crystal & space group & method & density of states N(E) averaged over approximately EF ± 0.2 eV [states/eV per atom] & Hill-averaged shear modulus GH [GPa] & Young's modulus (Voigt–Reuss–Hill average) [GPa] & elastic stiffness c11 [GPa] & elastic stiffness c12 [GPa] & elastic stiffness c13 [GPa] \\
\hline
Ni6GeAs & P4/mmm & DFT-PBEsol & 0.609 & 88.68 & 233.9 & 311.4 & 167.5 & 166.2 \\